First-principles data

With DFT-r2SCAN, we obtain for a (10-10)-oriented Zn2Cu3Sr surface (P6/mmm, No. 191) a surface energy of 0.9 J/m².
With DFT-r2SCAN, we obtain for a (110)-oriented Sc8LiK7Cl16F16 surface (C2, No. 5) (remark: perhaps lowered by a distortion) a surface energy of 0.4 J/m².
With r2SCAN+rVV10, we obtain for the (001) surface of Na2Si4O9 (C2) a surface energy of 0.5 J/m².
With DFT-r2SCAN, we obtain for a (130)-oriented IrB3S3 surface (Cm, No. 8) (remark: may be polar) a surface energy of 1.1 J/m².
With r2SCAN+rVV10, we obtain for the (100) surface of VP (Fm-3m) a surface energy of 0.9 J/m².
With r2SCAN+rVV10, we obtain for a (110)-oriented RhThGe3 surface (I4mm, No. 107) a surface energy of 1.3 J/m².
Calculations on a (001)-oriented Au2RbGe2 surface (Cmcm, No. 63) (alternative termination) with DFT-PBE yield a surface energy of 0.3 J/m².
With DFT-PBE, we obtain for a (110)-oriented cubic Laves phase Ru2La surface a surface energy of 1.4 J/m².
Calculations on a (0001)-oriented RuRa2H6 surface (P6_3mc, No. 186) with r2SCAN+rVV10 yield a surface energy of 0.4 J/m².
With DFT-r2SCAN, we obtain for a (010)-oriented Nb3B3C surface (Cmcm, No. 63) a surface energy of 2.3 J/m².
Calculations on a (0001)-oriented Tl3Hf2C surface (P-3m1, No. 164) (alternative termination) with r2SCAN+rVV10 yield a surface energy of 0.6 J/m².
Calculations on a (10-1)-oriented CuLiO2 surface (C2/m, No. 12) with r2SCAN+rVV10 yield a surface energy of 0.5 J/m².
With DFT-r2SCAN, we obtain for the (10-17) surface of TbAlCH (R-3m) a surface energy of 1.6 J/m².
Calculations on the (10-12) surface of CaCuP (P63/mmc) with r2SCAN+rVV10 yield a surface energy of 1.2 J/m².
With r2SCAN+rVV10, we obtain for the (111) surface of alpha-VIr (Cmmm) a surface energy of 3.6 J/m².
Calculations on the (100) surface of K2BaTe2 (C2/m) with r2SCAN+rVV10 yield a surface energy of 0.3 J/m².
With r2SCAN+rVV10, we obtain for a (0001)-oriented Mg2I3 surface (P-31m, No. 162) a surface energy of 0.1 J/m².
Calculations on a (111)-oriented SnPtLu surface (F-43m, No. 216) with r2SCAN+rVV10 yield a surface energy of 1.4 J/m².
With DFT-r2SCAN, we obtain for a (103)-oriented Al2BaSi2 surface (I4/mmm, No. 139) a surface energy of 0.6 J/m².
Calculations on a (001)-oriented Th2Ge2As surface (I4/mmm, No. 139) (alternative termination) with r2SCAN+rVV10 yield a surface energy of 1.0 J/m².
With DFT-r2SCAN, we obtain for a (110)-oriented Ta3TiMg2O12 surface (Cmm2, No. 35) a surface energy of 0.8 J/m².
Calculations on a (011)-oriented Pd2BaSi surface (Pnma, No. 62) with DFT-r2SCAN yield a surface energy of 0.5 J/m².
Calculations on a (111)-oriented VZrP surface (Pnma, No. 62) with DFT-r2SCAN yield a surface energy of 2.4 J/m².
With r2SCAN+rVV10, we obtain for a (111)-oriented RuMg2H6 surface (Fm-3m, No. 225) a surface energy of 0.6 J/m².